Calculated properties

Ruddlesden–Popper Sr3V2O7 (I4/mmm), at 3 GPa; DFT (r2SCAN); volumetric change -1.849 %
TaAg5 (C2/m); hybrid DFT (HSE06); formation energy 0.25 eV per atom
HfTiN (P4/nmm), on the lattice of HfCrN; PET-OMat-S (machine-learned potential); incompressibility 267 GPa
Ag4TeS5 (I4/m), pressurized to 7.5 GPa; DFT (PBEsol); cell volume per atom 17.2 Å^3/atom